Within transition-state theory on optB88-vdW//r2SCAN+rVV10, the reaction Mo(CO)6 → Mo(CO)5* + CO at a full inhibitor layer of acetic acid (bound by AcOH + OH* → C2H3O2* + H2O; 3.4 per nm²) on OH-terminated amorphous SiO<sub>2</sub> (4.1 OH nm⁻²) (in-plane cell area 1.45 nm², pressure of the gas 10 Pa) (remark: not checked against measurements; one patch of a glass that a learned potential made; the slab has a lower form; with estimated vibrations) is found to have a log10 of the net rate per site in s⁻¹, ignoring competing reactions (150 °C) of -7.5, a log10 of the net rate per site in s⁻¹, ignoring competing reactions (250 °C) of -6.1 and a log10 of the net rate per site in s⁻¹, ignoring competing reactions (350 °C) of -5.1.